PBEsol on HSE06 geometries gives Ti incorporated on the Si sublattice adjacent to a vacancy on the N sublattice (Ti_Si–V_N) in β-silicon nitride (#176) (charge -3, spin 1, on the N site with 3 Si at a mean 1.74 Å, about Cs symmetry) (remark: the ground state is unsure) a total spin population on the N atoms of 0.37 electrons, a total spin population on the Si atoms of 0.47 electrons and a total spin population on the Ti atoms of 1.15 electrons.